DFT results

With PBEsol (partly with r²SCAN force constants) + T-matrix and Boltzmann transport, we obtain for an antimony-for-indium substitution in indium gallium zinc oxide (ZnInGaO4) (#160) (ordered approximant, net defect charge +2 e, 1×10²⁶ defects/m³, e-ph scattering omitted) (remark: the same calculation in r2SCAN missed its lab check on dopants that give free carriers; the defect's scattering is probably a little low; the real, disordered material conducts heat much less well) an average inverse phonon lifetime due to defects at 0.5 THz of 0.016 ns⁻¹, an average inverse phonon lifetime due to defects at 1 THz of 0.22 ns⁻¹, an average inverse phonon lifetime due to defects at 1.5 THz of 1.0 ns⁻¹ and an average inverse phonon lifetime due to defects at 2 THz of 3.8 ns⁻¹. Calculations on an arsenic-for-oxygen substitution in corundum-type gallium oxide (q = +5, As relaxed off-site to a vacancy–interstitial-like geometry, no electron–phonon scattering, defect density 1e20 cm⁻³) with HSE06 (partly with r²SCAN force constants) + T-matrix and Boltzmann transport (remark: the same calculation in r2SCAN missed its lab check on dopants that give free carriers; the defect's scattering is probably a little low; rough, as a distortion around the defect is nearly unstable) yield an average inverse phonon lifetime due to defects at 1.5 THz of 300 ns⁻¹, an average inverse phonon lifetime due to defects at 2 THz of 190 ns⁻¹, an average inverse phonon lifetime due to defects at 3 THz of 350 ns⁻¹, an average inverse phonon lifetime due to defects at 4 THz of 260 ns⁻¹, an average inverse phonon lifetime due to defects at 6 THz of 270 ns⁻¹ and an average inverse phonon lifetime due to defects at 8 THz of 280 ns⁻¹.